| compound | space group | case | measured | method | result |
|---|---|---|---|---|---|
| NbF5 | P4/n | at 3 GPa | NbF5 (monoclinic, C2/m) at ambient pressure: density = 3.54 g/cm³ (single crystal) | HSE06+D3 | a 6.047 Å; length of lattice vector c 4.142 Å; density 4.119 g/cm³; mean nearest-neighbour (NN) spacing 1.854 Å; minimum distance from F to its nearest neighbors 1.848 Å; maximum distance from F to its first-shell neighbors 1.880 Å |
| Gd-Pd-In compound Gd$_{2}$Pd$_{6}$In | P$\bar{3}$m1 | +0.75% [0001] uniaxial strain | - | PBEsol | a 5.648 Å; length of lattice vector c 6.048 Å; density 10.61 g/cm³; mean nearest-neighbour (NN) spacing 2.675 Å; minimum distance from Gd to its nearest neighbors 2.936 Å; maximum distance from Gd to its first-shell neighbors 3.484 Å |
| ordered Hg$_{0.4}$Zn$_{0.6}$Te | I$\bar{4}$m2 | ε$_{biax}$ = -1.5% in the (001) plane | - | r²SCAN | a 4.370 Å; length of lattice vector c 32.29 Å; density 6.652 g/cm³; mean nearest-neighbour (NN) spacing 2.700 Å; minimum distance from Te to its nearest neighbors 2.647 Å; maximum distance from Te to its first-shell neighbors 2.820 Å |
| YNiS3 | Pnma | -1% biaxial strain in the (001) plane | - | PBEsol | a 6.790 Å; b lattice parameter 8.799 Å; length of lattice vector c 5.647 Å; density 4.799 g/cm³; mean nearest-neighbour (NN) spacing 2.380 Å; minimum distance from Ni to its nearest neighbors 2.288 Å |